Calculated properties

HSE06 predicts that a Sc-on-Hf substitution adjacent to a Si-on-Hf substitution in monoclinic HfO2 (P2_1/c) (charge 0, spin 1/2, about C1 symmetry, nucleus: Hf with 7 O at 2.03 to 2.25 Å, 2.21 Å from the atom with the most spin) (remark: a lower, rearranged state exists; the isotropic part lacks core polarization) has a ¹⁷⁷Hf Fermi contact hyperfine interaction of -22.2 MHz and a ¹⁷⁷Hf dipolar HFC A_dip (A∥ = A_iso + 2A_dip) of -0.69 MHz.